First-principles data

gallia [C2/m], cleavage along a (100) plane decorated with H interstitials, β-Ga2O3 prototype (b shortest, a longest, β = 104°), H density 11.29 per nm² = 2 per in-plane primitive cell, neutral cell, interplanar spacing at the cut 1.83 Å, symmetric O termination | PBEsol on rescaled r2SCAN geometries (remark: not checked against measurements; the guests' form in the crystal is probably only metastable) | change in the relaxed work of separation per H atom (its segregation energy from the crystal to the new surface, negative if it embrittles): -0.79 eV | relative change in the relaxed work of separation (from the pure crystal's): -116.1 % | relaxed work of separation (both faces together): -0.197 J/m²